Computed values

r2SCAN+rVV10 predicts that a (120)-oriented surface of orthorhombic LiAlTeSe (Pna2_1) has a surface energy σ of 0.53 J/m2.
r²SCAN predicts that the (102) surface of Hf2Ni2InSb (I-42d) (no spin) has a surface energy σ of 1.97 J/m2.
r²SCAN gives a (001)-oriented surface of orthorhombic Na2Mo2O7 (Cmce) (on: anion) a ΔE_H* (anion site) of -0.40 eV.
r2SCAN+rVV10 gives PbHfO3 (Pbam) an incompressibility of 144 GPa. Experiment gives it a bulk modulus of 142 GPa (orthorhombic perovskite).
r²SCAN predicts that the (116) surface of NdMgSi2 (I41/amd) has a surface energy σ of 0.95 J/m2.
HSE predicts that fergusonite LuTaO4 (C2/c) has a calculated minimum direct band gap of 5.90 eV and a calculated band gap with SOC of 5.74 eV.
RPA, on RPBE's structures gives a (001)-oriented surface of tetragonal PdBi3 (I4/mmm) (sites: 1) (remark: relaxed again to a volume 11% larger than its try's) a ΔE_O* (RPA) of 1.39 eV, an OH adsorption energy E_ads calculated within the random-phase approximation (RPA) of 0.61 eV and an atomic oxygen adsorption energy minus OH adsorption energy within the random-phase approximation (RPA) of 0.78 eV.
r²SCAN gives rhombohedral Ag15Cd4O20 (R3c) a net magnetization of 0.00 μB per atom.
r2SCAN+rVV10 predicts that monoclinic ThSb3N (P2_1/m) has a shear modulus μ of 31 GPa and an E-modulus of 80 GPa.
HSE gives cubic CsGe (P-43n) a calculated minimum direct band gap of 1.95 eV and a calculated band gap with SOC of 1.94 eV.
r²SCAN predicts that orthorhombic VRu2 (Pnma) has a shear modulus μ of 121 GPa and an E-modulus of 319 GPa.
DD-r2SCANH with spin-orbit coupling predicts that triclinic Ca4Sc7HfZr4AsS23 (P1) has a minimum direct energy gap less the fundamental gap with the dielectric-dependent hybrid DD-r²SCANH of 0.03 eV.
r²SCAN gives tetragonal Ni2ZnGe3 (P-4m2) a volume per atom of 14.9 Å3/atom.
r²SCAN gives BaVReO7 (P21) a volume per atom of 16.4 Å3/atom.
GGA-PBEsol predicts that tetragonal MgPt4Sn (I4/mmm) has a volume per atom of 17.6 Å3/atom.
r²SCAN predicts that cubic Cd3BeSe4 (P-43m) has a clamped-ion permittivity ε_∞ computed with the r2SCAN functional of 6.31.